r²SCAN ΔSCF on r²SCAN+rVV10 geometries predicts that a C atom (in C4H10Ga; bonded to 3 H and C; one of 2 alike) of the adsorbed product of the step O-H* + GaEt3 → O-GaEt2* + C2H6 on hydroxyl-terminated α-Al2O3(0001) at a bridging OH coverage of 15.3 nm⁻² (θ = 0.73 nm⁻²) (remark: its lab check passed, but had no case like this; the product may have lower forms) has a core-level C 1s binding energy (from the vacuum level of the adsorbate-free surface, calibrated to one measured line) of 288.74 eV.

PBEsol ΔSCF on r²SCAN+rVV10 geometries predicts that a C atom (in a molecule with no bond to the surface; bonded to H, O and 2 C) of intact adsorbed iPrOH on α-cristobalite SiO2(101) with 4.9 single silanols per nm² (coverage 0.61 per nm²) (remark: its lab check passed, but had no case like this) has a core-level C 1s binding energy (from the vacuum level of the adsorbate-free surface, calibrated to one measured line) of 292.53 eV.

PBEsol ΔSCF on r²SCAN+rVV10 geometries gives a C atom (bonded to 2 H, O and C) of intact adsorbed EtOH on Mo(110) surface with a 1/2 ML (2×1) oxygen overlayer in threefold sites (θ = 0.89 nm⁻²) a core-level C 1s binding energy (from the Fermi level, calibrated to one measured line) of 286.72 eV.

r²SCAN ΔSCF on r²SCAN+rVV10 geometries gives a C atom (bonded to 3 H and Al, and to Mg of the surface) of intact adsorbed AlMe3 on clean (100)-oriented MgO surface (θ = 0.71 nm⁻²) (remark: its lab check passed, but had no case like this) a core-level C 1s binding energy (from the vacuum level of the adsorbate-free surface, calibrated to one measured line) of 287.76 eV.

HSE06 ΔSCF on r²SCAN+rVV10 geometries predicts that a C atom (in C9H17N2Zr; bonded to 3 H and N; one of 4 alike) of the adsorbed product of the step O-H* + ZrCp(NMe2)3 → O-Zr(C5H5)(NMe2)2* + HNMe2 on hydroxyl-covered hexagonal La2O3(0001) bearing 10.0 OH groups per square nanometer (θ = 0.83 nm⁻²) (remark: its lab check passed, but had no case like this; one of several forms of this termination; the surface is metastable, as it has a lower form; the product may have lower forms; a little less sure, as it converged slowly) has a core-level C 1s binding energy (from the vacuum level of the adsorbate-free surface, calibrated to one measured line) of 289.14 eV.

RPBE ΔSCF on r²SCAN+rVV10 geometries gives a C atom (bonded to 2 H and 2 C; one of 2 alike) of intact adsorbed Ru(EtCp)2 on bare Ru(0001) (coverage 0.99 per nm²) (remark: its lab check passed, but had no case like this; at best metastable, as a reacted form is lower) a core-level C 1s binding energy (from the Fermi level, calibrated to one measured line) of 285.07 eV.

r²SCAN ΔSCF on r²SCAN+rVV10 geometries gives a C atom (in C3H9Si; bonded to 3 H and Si; one of 3 alike) of the adsorbed product of the step O-H* + SiMe3(NMe2) → O-SiMe3* + HNMe2 on AlN(10-10), with one OH on each top Al and one H on each top N (coverage 1.08 per nm²) (remark: its lab check passed, but had no case like this; the surface is metastable, as it has a lower form; the product may have lower forms) a core-level C 1s binding energy (from the vacuum level of the adsorbate-free surface, calibrated to one measured line) of 288.79 eV.

PBEsol ΔSCF on r²SCAN+rVV10 geometries predicts that a C atom (bonded to 3 H and C) of intact adsorbed Si(nPr)(OMe)3 on hydroxylated monoclinic HfO2(-111), with 2.3 terminal OH and 2.3 bridging OH per nm² (coverage 0.76 per nm²) (remark: its lab check passed, but had no case like this) has a core-level C 1s binding energy (from the vacuum level of the adsorbate-free surface, calibrated to one measured line) of 289.79 eV.